compound; space group; case; method; remark; result
Pt8Ni intermetallic; I4/mmm; (001) surface plane, slab thickness = 7.7 Å; DFT-PBEsol; -; electron work function 5.65 eV
calcium zinc aluminum germanide Ca3ZnAl3Ge2; P-62m; (10-10) surface plane, slab thickness = 12.1 Å; BEEF-vdW; -; calculated bandgap energy 0.00 eV
Ga6TeSe2S3; P3m1; Hg substituting for Ga (site 3 of 6), 1 in 18; HSE06+D3(BJ); doubtful: it includes the strain energy of another functional's geometry; ΔE_sub 1.50 eV
magnesium copper indium telluride MgCuInTe3; Cm; Cd-on-In substitution (Cd_{In}), sublattice concentration 1/6; DFT-PBEsol; -; ΔE_sub 0.20 eV
orthorhombic perovskite yttrium orthoscandate; -; Nb-on-Y substitution (Nb_{Y}), 12.5% Nb doping; DFT-HSE06; -; "a-axis lattice constant 5.673 angstrom; b lattice parameter 7.933 angstrom; lattice parameter c 5.389 angstrom; avg. dopant–NN distance (6 neighbors) 2.231 angstrom; change in cell volume per atom -0.584 %"
GaAl5 intermetallic; P-6m2; (11-20) surface plane, slab thickness = 5.7 Å; HISS+SOC; doubtful; electron work function 4.02 eV
copper niobium oxide Cu3Nb2O8; P-1; Sc-on-Cu substitution (Sc_{Cu}) (site 2 of 2), 16.7% Sc doping; HSE12; not the ground state; "calculated E_LUMO − E_HOMO 2.724 eV; total spin magnetic moment of the cell 4 Bohr magnetons; maximum spin magnetic moment on a single atom 0.790 Bohr magnetons"
PdAl5 intermetallic; I4/mcm; -; MN15-L; -; average DOS within approximately ±0.4 eV of the Fermi level 0.254 states/eV per atom
Ga4Al2N5P; Cm; neutral Ga vacancy (V_{Ga}) (site 3 of 4), 36 atoms per supercell; DFT-r2SCAN; -; maximum spin magnetic moment on a single atom 0.552 Bohr magnetons
vanadium manganese gallium carbide V3MnGa2C2; P3m1; neutral C vacancy (Vac_{C}) (next to 6 V), 32 atoms per supercell; DFT-PBEsol; doubtful; total spin magnetic moment of the cell 5.466 Bohr magnetons
lanthanum iron silicide LaFeSi2; R-3m; -; v2-sregTM; -; "average DOS within approximately ±0.2 eV of the Fermi level 0.800 states/eV per atom; average electron speed at the Fermi level 3.282 10⁵ m/s"
TaNb3Au2 intermetallic; Imma; -; DFT-r2SCAN; -; V/N 17.8 A^3/atom
cesium strontium tin sulfide Cs2SrSn2S4; C2/m; -; DFT-PBEsol; -; electron band mass 0.41 m₀
LiSr4Ta2NbO12; I4/mmm; -; DFT-HSE06; -; "mass density 6.418 g/cm³; mean nearest-neighbour distance 2.131 angstrom; a-axis lattice constant 8.046 angstrom; lattice parameter c 8.028 angstrom; average bond length from Ta to its 6 closest atoms 1.974 angstrom; average bond length from Nb to its 6 closest atoms 1.971 angstrom"
actinium yttrium thallium selenide AcYTl2Se4; P2/m; Hg-on-Tl substitution (Hg_{Tl}) (site 1 of 2), sublattice concentration 1/8; DFT-HSE06; doubtful: a hybrid seldom loses a moment, so this one has probably kept a false state from its start; "calculated maximum gap around the Fermi energy 1.375 eV; calculated E_LUMO − E_HOMO 0.000 eV; total spin magnetic moment of the cell 0.000 Bohr magnetons; maximum spin magnetic moment on a single atom 0.000 Bohr magnetons"
In3Al3B2N8; Cmm2; Sn-on-In substitution (Sn_{In}) (site 2 of 2), sublattice concentration 1/6; DFT-PBEsol; -; "calculated maximum gap around the Fermi energy 0.515 eV; calculated E_LUMO − E_HOMO 0.000 eV"
yttrium chromium oxide YCr2O6; P-31m; (11-20) surface plane, slab thickness = 9.8 Å; DFT-HSE06; -; ionisation energy 7.08 eV
InBr3; C2/m; sheet, 2 layers; HSE06+D3; -; electron affinity 4.07 eV
lutetium scandium niobium silicide Lu3ScNb4Si4; I4mm; -; DFT-r2SCAN; -; "mass density 7.505 g/cm³; mean nearest-neighbour distance 2.781 angstrom; a-axis lattice constant 5.580 angstrom; lattice parameter c 14.98 angstrom; average bond length from Sc to its 5 closest atoms 2.901 angstrom; average bond length from Lu to its 5 closest atoms 2.905 angstrom"
TaVCo10Cu4 intermetallic; Cmmm; -; DFT-r2SCAN; doubtful; E_form 0.07 eV per atom
Pb7Se5Te2; C2/m; neutral Te vacancy (V_{Te}), 42 atoms per supercell; DFT-r2SCAN; -; "average outward breathing displacement of the defect's nearest neighbours -0.148 angstrom; displacement d_max of the most displaced host atom 0.381 angstrom"
NiAl2 intermetallic; -; film, in (100) orientation,, parent-cubic {111} orientation, thickness of about 13 Å, with replacement of the outermost aluminum by indium; DFT-r2SCAN; doubtful: the cells may differ in a second way, such as a distortion that only some of them made, so their differences needn't come from the stated change; average DOS within approximately ±0.2 eV of the Fermi level 0.422 states/eV per atom
lithia; P42/mnm; (001) surface plane, slab thickness = 18.4 Å; DFT-HSE06; -; ionisation energy 5.84 eV
gallium aluminum telluride GaAl2Te3; C2/m; 2D sheet, 1 monolayer; DFT (LDA); -; calculated bandgap energy 1.69 eV